r2SCAN gives Ta interstitial in a-Ru46W28N26 (relaxed from the largest voids, site-averaged) (remark: a learned potential made the glass) a Bader charge of Ta (at rest) of 1.80 e, a Bader volume of Ta (at rest) of 11.9 Å³, a magnetic moment of Ta (at rest) of 0 μB and a distance from Ta to its nearest atom (at rest) of 2.07 Å.

DD-r2SCAN gives substitutional S on the O site (S_O) in monoclinic Ga2O3 (3-fold Ga-coordinated O site, mean distance 1.91 Å, total magnetic moment 0 μB for q = +2 and 1 μB for q = +1) (remark: a lower electronic state was found; one charge is never the lowest (negative U); one vibration describes it poorly; the host also self-traps holes; such barriers missed their lab check, and real ones can be far lower) a classical capture barrier from the configuration-coordinate curves (hole capture at charge +1) of 0.12 eV.

RPBE + transition-state theory with a kT/h prefactor predicts that a Si dangling bond (backed by two Si and one Ge, a model of the Pb1 centre) near the interface of SiO2/Si0.75Ge0.25(001) strained to Si (1.0 Å into the Si0.75Ge0.25 from interface 1, total charge 0, reaction: Si• + NH3 → Si-NH2 + H) (remark: one path at one site in one model; the bonds that change differ from those named; the released atom ends up bonded, not free; not checked against measurements) has a log10 of the zero-point-corrected forward rate per second (at 125 °C) of -5.0 and a log10 of the zero-point-corrected forward rate per second (at 400 °C) of 2.6.

optB88-vdW//rev-vdW-DF2 gives the reaction HfCpCl3* → Hf(cyclo[CCHCHCHCH])Cl3* + H* on Si-terminated HfSi(210) (axes b < c < a) (remark: this method puts whole depositions too far uphill; an adsorbate's ring lies on the surface, and has nearly left its metal) a reaction energy (each species adsorbed separately) of 0.15 eV.

optB88-vdW//rev-vdW-DF2 predicts that SiH2Cl2/IrSi(011) (b < a < c setting, Si-terminated) with 10.2 F/nm² preadsorbed (surface cell area 1.57 nm²) (remark: the same calculation in rev-vdW-DF2 missed its lab check on clean surfaces; the surface itself rearranges; the layer rearranges into a lower form than its reference; an adsorbed state may be short-lived; it may split as it lands; the layer has a lower arrangement that the search missed; the search may have missed a lower arrangement of the layer; may include a further rebuilding of the surface; it binds differently on the clean surface) has a change in adsorption energy from the clean surface (positive if weaker) of 0.30 eV.

HSE06 (partly with r2SCAN force constants) + T-matrix and Boltzmann transport gives substitutional Pt on the Al site (Pt_Al) in 2H-AlN (charge state +1, 2 unpaired electrons, free-carrier scattering neglected, defect concentration 1 × 10²⁰ cm⁻³, directionally averaged) (remark: the same calculation in r2SCAN missed its lab check on dopants that give free carriers; the defect's scattering is probably a little low; leaves out scattering by the defect's spin or reorientation) a reduction of the lattice thermal conductivity at 300 K of 69 % and an added thermal resistivity at 300 K of 6.7 m K/kW.

LDA gives cubic zinc-blende GaN with 16.7% of the cations substituted by Li and 16.7% by Ta (fully relaxed, single Ga32Li8Ta8N48 SQS) (remark: not checked against measurements) a lattice constant a of 4.519 Å.

r2SCAN predicts that the recoil ejection of S from the surface of initially bare Cu(110), then modified (added S: 5.6 per nm²) (kick along the outward normal to the S atom, which has 5 S-Cu bonds to the surface and is outermost, 0.72 nm² cell at 0 K) (remark: this method missed its lab check on differences between elements' cohesive energies) has a frozen-atom removal energy (to take neutral S far away with every atom frozen) of 5.00 eV.

r2SCAN with semicore states gives a Zn atom (bonded to 4 O at 1.91 to 2.04 Å) in a-In–Ga–Zn–O with cation ratio In:Ga:Zn = 5:1:6 (defect-free, melt-quenched sample 5) (remark: such values missed their lab check; a learned potential made the glass) a quadrupole coupling C_Q of ⁶⁷Zn of 16.8 MHz.

PBEsol ΔSCF on r2SCAN+rVV10 geometries predicts that an N atom (bonded to 2 H and C) of intact adsorbed aniline on pristine platinum (111) substrate (adsorbate coverage of 0.94 per nm²) (remark: not checked against measurements) has a core-level N 1s binding-energy shift (relative to N bonded to 2 H and C in gaseous aniline, after adding the adsorbate-free surface's work function) of -0.21 eV.

r2SCAN+rVV10 gives a freestanding rutile-type SnO2 (P42/mnm) nanosheet with (101) faces and a thickness of 3 cation layers (pristine surface) (remark: not checked against measurements; the k-mesh can miss a band edge) an ionisation energy (mean of both faces) of 7.49 eV, an electron affinity (mean of both faces) of 6.19 eV and a computed band gap (counting any surface states) of 1.29 eV.

r2SCAN+rVV10 gives the ligand transfer F* + TaCl5 → Cl* + TaFCl4, which hands Cl to a top Al atom (originally bonded to 3 O and 3 F) on fluorinated α-Al2O3 (0001) surface with an F coverage of 15.3 nm⁻² (1.37 nm² surface cell) (remark: a surface atom is also pulled from its site; the product has a lower form) a zero-point correction to the reaction energy (from the separated reactants to the separated products) of -0.03 eV.